DFT results

With transition-state theory on PBEsol with r2SCAN+rVV10's prefactor, we obtain for a single Mg adatom at a B step (with a triangular microfacet) of Ag(111) (remark: the same calculation in r2SCAN+rVV10 missed its lab check on barriers) a per-path rate constant for interlayer hopping down the step at 25 °C of 4e+06 s⁻¹, a per-path rate constant for interlayer hopping down the step at 100 °C of 6e+07 s⁻¹, a per-path rate constant for interlayer hopping down the step at 250 °C of 1.3e+09 s⁻¹ and a per-path rate constant for interlayer hopping down the step at 400 °C of 7.1e+09 s⁻¹.

Calculations on the Zr monomer at an A step (square microfacet) on Co(0001) with transition-state theory on RPBE (remark: the same calculation in r2SCAN+rVV10 missed its lab check on barriers) yield a per-path rate constant for interlayer hopping down the step at 25 °C of 4.2 s⁻¹, a per-path rate constant for interlayer hopping down the step at 100 °C of 860 s⁻¹, a per-path rate constant for interlayer hopping down the step at 250 °C of 370000 s⁻¹ and a per-path rate constant for interlayer hopping down the step at 400 °C of 1.1e+07 s⁻¹.

Calculations on a single Al adatom at an A-type step on Al(111) with Bi in every other edge site with transition-state theory on r2SCAN+rVV10 (remark: this method missed its lab check on barriers; the adatom is metastable, as it's lower once it enters or rearranges the surface; the added element's arrangement is assumed) yield a per-path rate constant for interlayer hopping down the step at 25 °C of 1000 s⁻¹, a per-path rate constant for interlayer hopping down the step at 100 °C of 100000 s⁻¹, a per-path rate constant for interlayer hopping down the step at 250 °C of 2e+07 s⁻¹ and a per-path rate constant for interlayer hopping down the step at 400 °C of 3.8e+08 s⁻¹.

With transition-state theory on PBEsol with r2SCAN+rVV10's prefactor, we obtain for Sn adatom at a close-packed Au(100) step (remark: the same calculation in r2SCAN+rVV10 missed its lab check on barriers) a per-path rate constant for interlayer hopping down the step at 25 °C of 0.00020 s⁻¹, a per-path rate constant for interlayer hopping down the step at 100 °C of 0.33 s⁻¹, a per-path rate constant for interlayer hopping down the step at 250 °C of 1500 s⁻¹ and a per-path rate constant for interlayer hopping down the step at 400 °C of 160000 s⁻¹.